DFT results

NbAg₃S₄ (P-43m)
functional: r2SCAN+rVV10
magnetic moment per atom: 0.00 μB/atom

CdSr₃Br₈ (R-3m)
functional: HSE06
calculated minimum direct band gap: 3.77 eV

Na3Fe4O8 (C2/m)
functional: r2SCAN
volume: 11.1 Å^3/atom

Pb₂FeY₃La₃ (P-62m)
functional: PBEsol
magnetic moment per atom: 0.00 μB/atom